Calculated properties

KZnSb (P-6m2), +4.5% biaxial strain in the (0001) plane, other dimensions held by PBEsol -> energy relative to the unstrained cell 39.02 meV/atom, mean in-plane stress, positive in tension 4.020 GPa
B2 GaRu, pressure: 1.5 GPa by PBEsol -> electron-phonon coupling constant λ 0.551, electrons' mean free path at 300 K 5.760 nm